Simulation summary

crystal	symmetry	system	method	remark	result
GdSn3	Pm-3m	(111) facet	DFT (r2SCAN)	-	work function 3.91 eV
Lu5Bi3S12	P21/m	-	r2SCAN+rVV10	-	cell volume per atom 24.9 A^3/atom
Y3ScO6	R-3	-	PBE0	-	cell volume per atom 14.0 A^3/atom
ScZrBi	I4/mmm	(001) facet	r2SCAN+rVV10	-	work function 2.95 eV
LiAlTe2	I-42d	neutral vacant Li site, Li-rich conditions	r2SCAN+rVV10	-	defect formation enthalpy ΔHf 2.95 eV
Pr7O8Te2	P-4m2	-	r2SCAN+D4	4f moments left out	net magnetic moment μ 0.00 μB/atom
Cu6GeMoS8	F-43m	-	DFT (r2SCAN)	-	shear modulus μ 26 GPa; Young's modulus 71 GPa
YScCu5Be2Al3	C2	-	DFT (r2SCAN)	-	average energy of a set of vacancies 1.69 eV
Cs2PtTe3	P21/m	-	hybrid DFT (HSE06)	-	theoretical band-gap energy 1.48 eV
Cs12Ag5BiCuTa5Te24	F222	-	r2SCAN+rVV10	-	net magnetic moment μ 0.00 μB/atom
α-Li3BN2	-	-	evGW0 from r2SCAN	-	minimum vertical QP gap in eigenvalue-only self-consistent GW with fixed W (evGW0) 6.46 eV
GaAlO3	Pna21	-	r2SCAN+rVV10	-	DOS effective mass of electrons mde 0.34 m_0; m*_DOS,h 12.95 m_0; minimum CB to CB+1 separation ΔE_min around the CBM 2.14 eV; lightest principal electron mass 0.34 m_0; m*e along the heaviest axis 0.34 m_0; energy of the lowest opposite-spin conduction state above the conduction band minimum 0.00 eV
Sc2Ni2In	Cmmm	-	DFT (r2SCAN)	-	net magnetic moment μ 0.00 μB/atom
Mg3Ag2Si2	I-42d	-	r2SCAN+rVV10	-	crystallographic density Dx 4.52 g cm⁻³; decomposition energy ΔEd (compound minus competing phases) 148 meV/atom; cohesive energy Ec 3.07 eV/atom; N(EF) 0.13 per eV per atom
Bi6O8Se	P4/mmm	-	r2SCAN+rVV10	-	cell volume per atom 18.8 A^3/atom
In2SiO5	P-1	-	the study of doping limits (r2SCAN, against HSE06's band edges)	-	n-type doping limit below the conduction band minimum -0.85 eV; p-type doping limit above the VBM 1.26 eV
Ba10Au3I17	P21/m	-	hybrid DFT (HSE06)	-	theoretical min. direct gap 2.10 eV
MgCrO4	P63mc	-	hybrid DFT (HSE06)	-	theoretical min. direct gap 3.92 eV
Li5Ga2SbSe8	P-42m	-	r2SCAN+rVV10	-	net magnetic moment μ 0.00 μB/atom
Ta2Co3IrGa2	P-4m2	-	DFT (r2SCAN)	-	shear modulus μ 92 GPa; Young's modulus 242 GPa
Sn(CO3)2	P21/c	-	DFT (r2SCAN)	-	cell volume per atom 11.3 A^3/atom
RaHfTe3	Cmcm	-	hybrid DFT (HSE06)	-	theoretical band-gap energy 0.28 eV
BaCa2Zn3Te2O12	I41/acd	-	DFT (r2SCAN)	-	E_form -2.04 eV/atom
InSiSe3	P-31m	-	DD-r2SCANH with spin-orbit coupling	-	lowest direct band-to-band transition energy minus band gap in DD-r2SCANH 0.38 eV